Computed values

When CsK2BiF6 (space group R3) (at 1.5 GPa) is calculated with DFT-r2SCAN, the static dielectric constant ε0 is 6.1. When ZnSe (space group I4/m) is calculated with DFT-PBEsol (remark: doubtful), the static dielectric constant ε0 is 8.9. In the lab, ZnSe (zincblende, F-43m) shows a static permittivity of 9.2. We ran DFT-PBEsol on NaScO₂ (sodium scandium oxide) (space group P6₃/mmc) and found that its static dielectric constant ε0 is 15.9. When ordered Cs₀.₅Rb₀.₅Br (space group R3̄m) is calculated with DFT-r2SCAN, the static dielectric constant ε0 is 5.0. When YSc2GaN4 (space group Pmm2) is calculated with DFT-PBEsol, the static dielectric constant ε0 is 12.8. When Cu₂InAlO₄ (copper indium aluminum oxide) (space group C2/m) is calculated with DFT-PBEsol (remark: doubtful), the static dielectric constant ε0 is 9.3. When BaCa2P2 (space group P-3m1) is calculated with DFT-PBEsol, the static dielectric constant ε0 is 16.1. We ran DFT-r2SCAN on CsIrTe₂ (cesium iridium telluride) (space group R3̄m) and found that its static dielectric constant ε0 is 13.2.